r²SCAN gives V_O + H near the interface of a-ZrO<sub>2</sub> on a-SiO<sub>2</sub> (0.3 Å into the amorphous ZrO2 from interface 1) (remark: one site in one model; a lower structure may be missing; binding against interstitial H probably comes from the glass's unlike sites, not an attraction; not checked against measurements) a binding energy versus interstitial H 4.0 Å into amorphous SiO<sub>2</sub>, positive if bound, E<sub>F</sub> at the center of the a-ZrO<sub>2</sub> band gap of 1.01 eV.